Simulation summary

## Ti₄AlO₂S (space group P6̄m2, no. 187)
DFT (PBEsol) results
bulk modulus: 175 GPa

## Hg2Zn3CdSe6 (space group P1)
Stillinger-Weber (force field) results
bulk modulus: 59 GPa

## Rh₅Sn (space group Cmmm, no. 65)
DFT (PBEsol) results
bulk modulus: 250 GPa

## Sn₃Hg₂PbS₆ (space group P3̄1m, no. 162)
hybrid DFT (HSE06) results
bulk modulus: 38 GPa